First-principles data

compound; space group; case; method; strain energy [meV atom⁻¹]; mean in-plane stress (negative in compression) [GPa]
ordered Mg₀.₅Zn₀.₅Te; I4̄2d, #122; +0.5% biaxial strain in the (110) plane; SG4; 0.287; 0.340